Calculated properties

Formula  Symmetry  Theory  Remark  Formation energy [eV/atom]
Pb5S2Se2Te  Amm2  DFT (PBE)  -  -0.51
rock-salt SnAs  Fm-3m  revTPSS  -  -0.14
CoPd3  P4/mmm  rSCAN  doubtful: it includes the strain energy of another functional's geometry  0.04
TiWO4  Cmmm  revPBE  -  -2.38
Sn4S7Se  R3m  BLYP  -  -0.37
PbZnS2  P-6m2  DFT (PBEsol)  doubtful: it includes the strain energy of another functional's geometry  -0.43
Rh4Gd4Si3  C2/c  PBE+U  -  -0.96
C15 Bi2Rb  -  DFT (PBE)  doubtful  -0.29